{"compound": "monoclinic ordered CdSe0.375Te0.625", "space_group": "Pm", "system": "ordered, space group Pm, 50% unlike pairs", "method": "r2SCAN", "calculated Eg [eV]": 0.86}
{"compound": "ZrTiSi4", "space_group": "C2/m", "system": "+1% biaxial strain in the (010) plane", "method": "PBEsol", "calculated Eg [eV]": 0.00}
{"compound": "trigonal ordered ZnS0.75Te0.25", "space_group": "P3m1", "method": "HSE06@PBE", "calculated Eg [eV]": 1.11}
{"compound": "CuAs2O4", "space_group": "P42/mbc", "method": "PBEsol", "calculated Eg [eV]": 0.64}
{"compound": "K3NaCrCl6", "space_group": "R-3m", "system": "at 2 GPa", "method": "PBEsol", "calculated Eg [eV]": 0.00}
{"compound": "orthorhombic AlLaPAs", "space_group": "Pmm2", "method": "HSE06@PBE", "calculated Eg [eV]": 0.84}
{"compound": "wurtzite AlAs", "space_group": "P63mc", "system": "(0001) biaxial strain, ε = -3%", "measured": "unstrained AlAs (F-43m): band gap = 2.17 eV (indirect, approximate)", "method": "LDA", "calculated Eg [eV]": 1.32}
{"compound": "ZrSSe", "system": "atomically thin sheet", "method": "HSE06", "calculated Eg [eV]": 1.34}
{"compound": "Ba4Hf2ZrTiO12", "space_group": "I4mm", "method": "HSE06", "calculated Eg [eV]": 4.12}
{"compound": "cubic SnCsBr3", "system": "(111) biaxial strain, ε = +1.2%", "method": "GW (G₀W₀@PBE)", "calculated Eg [eV]": 0.81}
{"compound": "orthorhombic Sn2Ag5Pd", "space_group": "Pmm2", "system": "(100) biaxial strain, ε = +1%", "method": "PBE", "calculated Eg [eV]": 0.00}
{"compound": "wurtzite SnC", "method": "HSE06@PBE", "calculated Eg [eV]": 1.51}
{"compound": "orthorhombic Zr2LaKO6", "space_group": "Pmm2", "method": "PBE0@PBE", "calculated Eg [eV]": 5.94}
{"compound": "tetragonal TiO2", "space_group": "P42/nmc", "measured": "TiO2 (phase not stated): band gap = 3.2 eV (pure)", "method": "GW (G₀W₀@LDA)", "calculated Eg [eV]": 3.91}
{"compound": "hexagonal YH2Cl", "space_group": "P6/mmm", "method": "PBE0", "calculated Eg [eV]": 1.86}
{"compound": "Ba2TiSnO6", "space_group": "P4/mmm", "system": "-1.5% biaxial strain in the (001) plane", "method": "PBE", "calculated Eg [eV]": 2.29}
{"compound": "orthorhombic Ni2IrFe3B6", "space_group": "Amm2", "method": "PBE", "calculated Eg [eV]": 0.00}
{"compound": "Ga8Te2Se5S", "space_group": "P3m1", "method": "HSE06@PBE", "calculated Eg [eV]": 1.02}
{"compound": "In2GaP2As", "space_group": "Imm2", "method": "PBE+D3", "calculated Eg [eV]": 0.21}
{"compound": "tetragonal SnNbBa2O6", "space_group": "P4/mmm", "system": "-2.25% biaxial strain in (001), no Poisson relaxation", "method": "PBEsol", "calculated Eg [eV]": 0.00}
{"compound": "CaMgNH", "space_group": "Imma", "method": "PBE0@PBE", "calculated Eg [eV]": 3.78}
{"compound": "rock-salt InN", "space_group": "Fm-3m", "measured": "InN (phase not stated): band gap = 0.7 eV (approximate, revised value)", "method": "PBE", "remark": "doubtful: so small a gap may close between the k-points", "calculated Eg [eV]": 0.04}
{"compound": "CoZnTe2", "space_group": "P-4m2", "method": "HSE06", "calculated Eg [eV]": 2.14}
{"compound": "orthorhombic NbZrHf2O8", "space_group": "Pmm2", "system": "+1.5% uniaxial deformation along [100], cell otherwise fixed", "method": "AM05", "calculated Eg [eV]": 0.00}